Calculated properties

compound, space group, functional, remark, result
P212121 As2O5(101) on P312 SrGeTeO6(0001), -, r2SCAN+rVV10, -, interfacial work of separation 1.17 J m⁻²; closest atomic contact across the interface 1.65 Å; interface dipole potential 3.51 eV
ZnSc2Se4, Fd-3m, r2SCAN meta-GGA, -, cell volume per atom 23.8 Å^3/atom
amorphous Hf0.9Mg0.1O1.16N0.5/4H-SiC stack, -, r2SCAN with hybrid band edges, a learned potential made the glass; this method failed a lab check: barrier for electrons, conduction band offset (insulator minus the semiconductor) 0.0930 eV
chalcopyrite MgGeAs2(110) covered by monoclinic NbAs2(20-1), -, r2SCAN+rVV10, this method failed a lab check: work of separation, interfacial work of separation 1.35 J m⁻²
tetragonal Cu2HgSiTe4(001) contacted by tetragonal Ni3P(100), -, r2SCAN+rVV10 with HSE06 band edges, this method failed a lab check: a barrier's change between two metals on one substrate, n-type SBH 0.195 eV; p-type SBH 0.498 eV
tetragonal CuGaS2(101) covered by cubic GaAs(110), -, r2SCAN+rVV10, -, interfacial work of separation 0.784 J m⁻²; closest atomic contact across the interface 2.30 Å; interface dipole potential -0.139 eV
zinc-blende BeTe(110) contacted by fcc Pt(110), -, r2SCAN+rVV10 with HSE06 band edges, this method failed a lab check: a barrier's change between two metals on one substrate, n-type SBH 1.85 eV; p-type SBH 0.536 eV
Ta(110)/LaAlO3(10−14) interface, -, r2SCAN+rVV10 with HSE06 band edges, -, n-type SBH 1.04 eV
tetragonal CuBSe2(101)/enargite Cu3AsS4(010) heterointerface, -, r2SCAN+rVV10 with HSE06 band edges, -, VBO (film − the substrate) 0.101 eV; CBO (film − the substrate) 1.48 eV
CrB-type TaB(111) covered by cubic LaRh2(110), -, r2SCAN+rVV10, -, interfacial work of separation 4.63 J m⁻²; closest atomic contact across the interface 2.14 Å; contact potential difference -0.575 eV
Pt(111) on LaAlO3(11−20) (rhombohedral perovskite structure), -, r2SCAN+rVV10 with HSE06 band edges, -, n-type SBH 2.44 eV
Cmc21 HfGeTe4(010) on Fd-3m MgAl2O4(110), -, r2SCAN+rVV10, -, interfacial work of separation 0.451 J m⁻²; closest atomic contact across the interface 2.30 Å; interface dipole potential 0.0918 eV
cubic Si(111) contacted by tetragonal Ti4O5(101), -, r2SCAN+rVV10 with HSE06 band edges, this method failed a lab check: a barrier's change between two metals on one substrate, n-type SBH 0.368 eV; p-type SBH 0.747 eV
Pm-3m LiTl(100) on P21/m In6S7(001), -, r2SCAN+rVV10 with HSE06 band edges, this method failed a lab check: a barrier's change between two metals on one substrate, n-type SBH 0.0202 eV; p-type SBH 0.685 eV
hexagonal Na3P(0001)/tetragonal BaTiO3(100) heterointerface, -, r2SCAN+rVV10 with HSE06 band edges, -, VBO (film − the substrate) 2.90 eV; CBO (film − the substrate) 0.770 eV
orthorhombic Sr3As4(010) covered by rock-salt MgO(100), -, r2SCAN+rVV10, -, interfacial work of separation 0.469 J m⁻²; closest atomic contact across the interface 2.64 Å; interface dipole potential -0.320 eV